[HSE06-D3(BJ)//r²SCAN+rVV10] α-cristobalite SiO2(101) surface with 4.9 single silanol groups/nm², reaction O-H* + Si2Cl6 + NMe3 → O-Si(SiCl3)Cl2* + NMe3·HCl (first ligand exchange; SiCl3 = trichlorosilyl), lateral cell size 1.63 nm² (remark: not checked against measurements): co-adsorption energy of both molecules before reaction (negative if bound) = -1.60 eV, reaction energy (from the separated reactants to the separated products, at the best site found) = -1.52 eV